Computed values

Compound	Symmetry	Theory	Result
SrLa3Ge8	P-4m2	r²SCAN	Fermi-level DOS projected onto Sr 4d orbitals (per eV per Sr atom) 0.31; Fermi-level DOS projected onto La 5d orbitals (per eV per La atom) 0.54; Fermi-level DOS projected onto La 4f orbitals (per eV per La atom) 0.13; Fermi-level DOS projected onto Ge 4s orbitals (per eV per Ge atom) 0.11; Fermi-level DOS projected onto Ge 4p orbitals (per eV per Ge atom) 0.25
NbPdB	Cmcm	r²SCAN	Fermi-level DOS projected onto Nb 4d orbitals (per eV per Nb atom) 0.85; Fermi-level DOS projected onto Pd 4d orbitals (per eV per Pd atom) 0.28; Fermi-level DOS projected onto B 2p orbitals (per eV per B atom) 0.081